{"formula": "amorphous SiO2 with 4.1 OH per nm²", "case": "reaction O-H* + Ru(EtCp)2 → O-Ru(EtCp)* + EtCpH (Ru(EtCp)2 = bis(ethylcyclopentadienyl)ruthenium) at a full inhibitor layer of butyl(dimethylamino)dimethylsilane (bound by SiMe2(nBu)(NMe2) + H* → SiC6H15* + C2H7N; 2.1 per nm²), 1.45 nm² cell, gas at 10 Pa", "xc": "transition-state theory on ωB97M-V//r²SCAN+rVV10", "remark": "not checked against measurements; one patch of a glass that a learned potential made; the separated products may be too high; the slab has a lower form; with estimated vibrations", "Arrhenius activation energy of the gaseous product's desorption step, 250 °C [eV]": 0.78, "log10[k_des(product) (s⁻¹)] at 250 °C": 10.2}